First-principles data

Calculations on an O atom (bonded to 1 Ga and 2 Zn; 3.08 Å from the defect) at an O vacancy holding one H (charge +1; as H on metal; the missing O was bonded to 1 Ga and 3 Zn; nearest metals Zn at 1.8 Å, Zn at 1.8 Å, Zn at 2.7 Å, Zn at 2.9 Å and Ga at 2.9 Å) in amorphous phase of In-Ga-Zn-O with 1:3:6 cation stoichiometry with HSE06 on r2SCAN geometries (remark: such values missed their lab check; a learned potential made the glass; includes a lasting rearrangement of the glass) yield a ¹⁷O NMR quadrupolar coupling parameter C_Q of 5.35 MHz.
With HSE06 on r2SCAN geometries, we obtain for an O atom (of a hydroxyl; neighbours Zn at 2.05 Å (which has 5 O), Zn at 2.09 Å (5 O), In at 2.27 Å (6 O); H at 1.014 Å; 1.01 Å from the defect) at interstitial H (charge -1; as a hydroxyl; nearest metals Zn at 2.2 Å, In at 2.4 Å, In at 2.6 Å, Zn at 2.7 Å and Zn at 2.8 Å) in amorphous phase of In-Ga-Zn-O with 2:1:3 cation stoichiometry (remark: such values missed their lab check; a learned potential made the glass; it may ionize in a larger cell; metals trap two of the electrons, and in HSE06 such forms are almost never as stable as charge +1) a ¹⁷O NMR quadrupolar coupling parameter C_Q of -3.89 MHz and an EFG asymmetry parameter η of 0.27.
Calculations on an O atom (bonded to 2 Ga and 1 Zn; 2.74 Å from the defect) at interstitial H (charge -1; as H on metal; nearest metals Zn at 1.6 Å, Zn at 2.0 Å, Zn at 3.2 Å, Ga at 3.2 Å and Zn at 3.5 Å) in amorphous Ga-Zn oxide (Ga:Zn = 1:1) with HSE06 on r2SCAN geometries (remark: such values missed their lab check; a learned potential made the glass; usually not the lowest form at this charge) yield a ¹⁷O NMR quadrupolar coupling parameter C_Q of 5.08 MHz.
Calculations on an O atom (bonded to 2 In and 1 Ga; 3.63 Å from the defect) at interstitial H (charge -1; as H on metal; nearest metals Ga at 1.6 Å, In at 1.9 Å, Ga at 2.9 Å, Ga at 3.3 Å and In at 3.6 Å) in amorphous In-Ga oxide (In:Ga = 1:2) with r2SCAN meta-GGA (remark: such values missed their lab check; a learned potential made the glass; usually not the lowest form at this charge) yield a ¹⁷O NMR quadrupolar coupling parameter C_Q of 5.20 MHz and an EFG asymmetry parameter η of 0.11.
Calculations on an O atom (bonded to 3 In and 1 Zn; 3.60 Å from the defect) at two interstitial H from a split H2 (charge 0; as one H on metal and a hydroxyl; the metals nearest to either H are Zn at 1.6 Å, In at 2.7 Å, In at 2.8 Å, Zn at 2.8 Å and In at 3.1 Å) in amorphous phase of In-Ga-Zn-O with 2:1:2 cation stoichiometry with HSE06 on r2SCAN geometries (remark: such values missed their lab check; a learned potential made the glass) yield a ¹⁷O NMR quadrupolar coupling parameter C_Q of 3.29 MHz.
With LAK on r2SCAN geometries, we obtain for an O atom (bonded to 1 In and 2 Ga; 2.74 Å from the defect) at interstitial H (charge -1; as a hydroxyl; nearest metals Ga at 2.3 Å, Ga at 2.5 Å, In at 2.6 Å, Ga at 2.6 Å and In at 2.9 Å) in a-In-Ga-O (cation ratio In:Ga = 1:1) (remark: such values missed their lab check; a learned potential made the glass; metals trap two of the electrons, and in HSE06 such forms are almost never as stable as charge +1; includes a lasting rearrangement of the glass) a ¹⁷O NMR quadrupolar coupling parameter C_Q of 5.64 MHz.
Calculations on an O atom (bonded to 1 In and 2 Ga at 1.86 to 2.10 Å) in a-In-Ga-O (cation ratio In:Ga = 1:5) (defect-free, quenched sample 7) with HSE06 on r2SCAN geometries (remark: such values missed their lab check; a learned potential made the glass) yield a ¹⁷O NMR quadrupolar coupling parameter C_Q of 4.74 MHz.
Calculations on an O atom (bonded to 4 In; 2.93 Å from the defect) at interstitial H (charge -1; as H on metal; nearest metals In at 1.8 Å, In at 1.9 Å, In at 2.9 Å, In at 3.0 Å and Ga at 3.7 Å) in a-In-Ga-O (cation ratio In:Ga = 2:1) with HSE06 on r2SCAN geometries (remark: such values missed their lab check; a learned potential made the glass; usually not the lowest form at this charge; the sign means little, as η is near 1) yield a ¹⁷O NMR quadrupolar coupling parameter C_Q of 1.81 MHz.
With HSE06 on r2SCAN geometries, we obtain for an O atom (bonded to 2 In and 2 Ga; to 1 In and 2 Ga without the defect; 3.79 Å from the defect) at an O vacancy holding one H (charge -1; as H on metal; the missing O was bonded to 1 In and 2 Ga; nearest metals Ga at 1.7 Å, In at 1.8 Å, Ga at 2.1 Å, Ga at 3.0 Å and Ga at 3.5 Å) in amorphous phase of In-Ga-Zn-O with 2:3:1 cation stoichiometry (remark: such values missed their lab check; a learned potential made the glass; the structure isn't a minimum in HSE06; metals trap two of the electrons, and in HSE06 such forms are almost never as stable as charge +1; includes a lasting rearrangement of the glass) a ¹⁷O NMR quadrupolar coupling parameter C_Q of 4.94 MHz.
With r2SCAN meta-GGA, we obtain for an O atom (bonded to 2 In, 1 Ga and 1 Zn; 2.87 Å from the defect) at an O vacancy with one H 2.3 Å away (charge -1; as H on metal; the missing O was bonded to 2 In and 2 Zn; the metals nearest to the vacant site are Zn at 1.6 Å, In at 1.8 Å, Zn at 1.9 Å, In at 2.3 Å and Ga at 3.4 Å) in melt-quenched amorphous InGaZnO4 (quench rate 270 K/ps) (remark: such values missed their lab check; a learned potential made the glass; it may ionize in a larger cell; metals trap two of the electrons, and in HSE06 such forms are almost never as stable as charge +1) a ¹⁷O NMR quadrupolar coupling parameter C_Q of -1.62 MHz and an EFG asymmetry parameter η of 0.71.
With HSE06 on r2SCAN geometries, we obtain for an O atom (bonded to 2 In and 2 Zn at 2.00 to 2.20 Å) in a-In-Zn-O (cation ratio In:Zn = 1:1) (defect-free, quenched sample 6) (remark: such values missed their lab check; a learned potential made the glass) a ¹⁷O NMR quadrupolar coupling parameter C_Q of 3.58 MHz.
Calculations on an O atom (bonded to 2 In and 2 Zn; 3.45 Å from the defect) at interstitial H (charge -1; as H on metal; nearest metals In at 1.7 Å, Ga at 2.5 Å, Ga at 3.1 Å, Ga at 3.1 Å and In at 3.2 Å) in amorphous phase of In-Ga-Zn-O with 1:2:1 cation stoichiometry with HSE06 on r2SCAN geometries (remark: such values missed their lab check; a learned potential made the glass; usually not the lowest form at this charge; the sign means little, as η is near 1) yield a ¹⁷O NMR quadrupolar coupling parameter C_Q of -2.14 MHz.
Calculations on an O atom (bonded to 1 In and 3 Zn; 2.72 Å from the defect) at an O vacancy holding one H (charge -1; as H on metal; the missing O was bonded to 1 In and 3 Zn; nearest metals Zn at 1.7 Å, In at 1.8 Å, Zn at 2.2 Å, Zn at 2.5 Å and Zn at 3.5 Å) in amorphous phase of In-Ga-Zn-O with 1:1:2 cation stoichiometry with HSE06 on r2SCAN geometries (remark: such values missed their lab check; a learned potential made the glass; it may ionize in a larger cell; metals trap two of the electrons, and in HSE06 such forms are almost never as stable as charge +1) yield a ¹⁷O NMR quadrupolar coupling parameter C_Q of -1.76 MHz.
With r2SCAN meta-GGA, we obtain for an O atom (bonded to 2 In and 2 Zn; to 2 In and 1 Zn without the defect; 3.11 Å from the defect) at an O vacancy (charge +2; the missing O was bonded to 1 Ga and 2 Zn; nearest metals Ga at 2.2 Å, Zn at 2.4 Å, Zn at 2.6 Å, Ga at 3.2 Å and Ga at 3.5 Å) in amorphous In-Ga-Zn oxide (In:Ga:Zn = 1:4:1) (remark: such values missed their lab check; a learned potential made the glass; includes a lasting rearrangement of the glass) a ¹⁷O NMR quadrupolar coupling parameter C_Q of 3.86 MHz and an EFG asymmetry parameter η of 0.14.
Calculations on an O atom (of a hydroxyl; neighbours Ga at 1.84 Å (which has 4 O), Ga at 1.93 Å (5 O); H at 1.008 Å; 1.01 Å from the defect) at interstitial H (charge +1; as a hydroxyl; nearest metals Ga at 2.3 Å, Ga at 2.5 Å, Ga at 2.5 Å, Ga at 2.7 Å and Zn at 2.8 Å) in amorphous Ga-Zn oxide (Ga:Zn = 2:1) with r2SCAN meta-GGA (remark: such values missed their lab check; a learned potential made the glass; includes a lasting rearrangement of the glass) yield a ¹⁷O NMR quadrupolar coupling parameter C_Q of 6.38 MHz and an EFG asymmetry parameter η of 0.39.
With HSE06 on r2SCAN geometries, we obtain for an O atom (bonded to 4 Zn at 1.92 to 2.00 Å) in a-In-Zn-O (cation ratio In:Zn = 1:2) (defect-free, quenched sample 3) (remark: such values missed their lab check; a learned potential made the glass) a ¹⁷O NMR quadrupolar coupling parameter C_Q of 0.59 MHz.
Calculations on an O atom (neighbours Ga at 1.81 Å (which has 4 O), Ga at 1.88 Å (5 O), In at 2.10 Å (6 O); 3.45 Å from the defect) at an O vacancy holding one H (charge +1; as H on metal; the missing O was bonded to 3 In and 1 Ga; nearest metals In at 2.1 Å, In at 2.3 Å, In at 2.3 Å, Ga at 2.4 Å and Ga at 3.7 Å) in amorphous phase of In-Ga-Zn-O with 3:2:1 cation stoichiometry with r2SCAN meta-GGA (remark: such values missed their lab check; a learned potential made the glass; the sign means little, as η is near 1) yield a ¹⁷O NMR quadrupolar coupling parameter C_Q of 3.87 MHz and an EFG asymmetry parameter η of 0.90.
With r2SCAN meta-GGA, we obtain for an O atom (bonded to 1 In and 3 Zn; 3.43 Å from the defect) at an O vacancy with one H 3.0 Å away (charge -1; as H on metal; the missing O was bonded to 1 Ga and 2 Zn; the metals nearest to the vacant site are Ga at 1.6 Å, Zn at 1.7 Å, Zn at 2.0 Å, Zn at 3.0 Å and Zn at 3.2 Å) in amorphous phase of In-Ga-Zn-O with 5:1:3 cation stoichiometry (remark: such values missed their lab check; a learned potential made the glass; it may ionize in a larger cell; metals trap two of the electrons, and in HSE06 such forms are almost never as stable as charge +1) a ¹⁷O NMR quadrupolar coupling parameter C_Q of -4.67 MHz and an EFG asymmetry parameter η of 0.82.
With r2SCAN meta-GGA, we obtain for an O atom (bonded to 1 Ga and 2 Zn; 2.77 Å from the defect) at interstitial H (charge +1; as a hydroxyl; nearest metals Zn at 2.4 Å, Zn at 2.4 Å, Zn at 2.4 Å, Ga at 2.6 Å and Zn at 2.8 Å) in amorphous Ga-Zn oxide (Ga:Zn = 1:2) (remark: such values missed their lab check; a learned potential made the glass; includes a lasting rearrangement of the glass) a ¹⁷O NMR quadrupolar coupling parameter C_Q of 5.38 MHz and an EFG asymmetry parameter η of 0.53.
Calculations on an O atom (bonded to 4 In; 3.03 Å from the defect) at an O vacancy with one H 2.7 Å away (charge -1; as H on metal; the missing O was bonded to 3 In; the metals nearest to the vacant site are Ga at 1.6 Å, In at 2.1 Å, In at 2.1 Å, In at 2.2 Å and In at 3.9 Å) in amorphous phase of In-Ga-Zn-O with 10:1:1 cation stoichiometry with r2SCAN meta-GGA (remark: such values missed their lab check; a learned potential made the glass; it may ionize in a larger cell; metals trap two of the electrons, and in HSE06 such forms are almost never as stable as charge +1) yield a ¹⁷O NMR quadrupolar coupling parameter C_Q of 2.81 MHz and an EFG asymmetry parameter η of 0.79.
Calculations on an O atom (bonded to 3 Ga at 1.86 to 1.93 Å) in a-Ga-Zn-O (cation ratio Ga:Zn = 5:1) (defect-free, quenched sample 6) with r2SCAN meta-GGA (remark: such values missed their lab check; a learned potential made the glass) yield a ¹⁷O NMR quadrupolar coupling parameter C_Q of 6.28 MHz and an EFG asymmetry parameter η of 0.33.
With HSE06 on r2SCAN geometries, we obtain for an O atom (of a hydroxyl; neighbours Zn at 2.00 Å (which has 4 O), In at 2.26 Å (5 O), In at 2.40 Å (5 O); H at 0.983 Å; 0.98 Å from the defect) at interstitial H (charge +1; as a hydroxyl; nearest metals Zn at 2.6 Å, In at 2.7 Å, In at 3.0 Å, In at 3.0 Å and In at 3.0 Å) in amorphous phase of In-Ga-Zn-O with 2:1:1 cation stoichiometry (remark: such values missed their lab check; a learned potential made the glass; includes a lasting rearrangement of the glass) a ¹⁷O NMR quadrupolar coupling parameter C_Q of -5.39 MHz and an EFG asymmetry parameter η of 0.20.
With LAK on r2SCAN geometries, we obtain for an O atom (bonded to 4 Ga; 3.46 Å from the defect) at interstitial H (charge -1; as H on metal; nearest metals Ga at 1.6 Å, Ga at 1.8 Å, Ga at 2.8 Å, Ga at 2.9 Å and Ga at 3.0 Å) in amorphous Ga2O3 (remark: such values missed their lab check; a learned potential made the glass; usually not the lowest form at this charge) a ¹⁷O NMR quadrupolar coupling parameter C_Q of 3.12 MHz.
With HSE06 on r2SCAN geometries, we obtain for an O atom (bonded to 3 In and 1 Zn at 1.98 to 2.39 Å) in a-In-Zn-O (cation ratio In:Zn = 5:1) (defect-free, quenched sample 3) (remark: such values missed their lab check; a learned potential made the glass) a ¹⁷O NMR quadrupolar coupling parameter C_Q of 1.85 MHz.